Simulation summary

Ba3CaNb2O9 (barium calcium niobate) (P-3m1, no. 164), (01-12) slab
functional: r²SCAN
surface energy σ: 0.83 J m-2

Cs12Hg12GaSb11Se36 (Cm), (110) surface
functional: r²SCAN
remark: perhaps lowered by a distortion
surface energy σ: 0.21 J m-2

(11-20) Sb2Se2S surface (R3m, no. 160)
functional: r2SCAN+rVV10
surface energy σ: 0.42 J m-2

(001) α-zinc pyrovanadate surface
functional: r²SCAN
surface energy σ: 0.68 J m-2

(011) Zr3N2 surface (Immm, no. 71)
functional: r2SCAN+rVV10
surface energy σ: 2.33 J m-2

(20-3) Fe2Co5 surface (C2/m, no. 12)
functional: r²SCAN
surface energy σ: 2.55 J m-2

HgSnBi2 (Pmmn), (011) surface
functional: r2SCAN+rVV10
surface energy σ: 0.51 J m-2

(001) Ca3MgGe2O8 surface (P21/c, no. 14)
functional: r²SCAN
surface energy σ: 0.88 J m-2

(011) BaTeS3 surface (Pnma, no. 62)
functional: r2SCAN+rVV10
surface energy σ: 0.35 J m-2

(13-1) Mg16Cd7SnTe8Se16 surface (Pm, no. 6)
functional: r²SCAN
surface energy σ: 0.36 J m-2

(40-1) Mg8MnIn7F40 surface (C2, no. 5)
functional: r²SCAN
surface energy σ: 0.63 J m-2

(211) V3Mn4Al surface (Im-3m, no. 229)
functional: r²SCAN
surface energy σ: 2.34 J m-2